Simulation summary

HInO3Sr2 (I4mm) by TASK => harmonic mean of the directional hole effective masses 0.711 m₀
C2SiZr (R3m) by DFT-PBEsol => lowest zone-centre optic mode frequency (negative when imaginary) 128.7 1/cm